Simulation summary

formula & space group & theory & remark & energy of mixing from Sc5Sb4Se and Sc5As4Se in the I4/m structure [meV/atom] \\
\hline
Sc$_{10}$SbAs$_{7}$Se$_{2}$ & Pm & BEEF-vdW & doubtful: it includes the strain energy of another functional's geometry & 12.42 \\